Calculated properties

formula, symmetry, theory, mean atomic volume [A^3/atom]
TaWN, P4/nmm, GGA-PBEsol, 12.3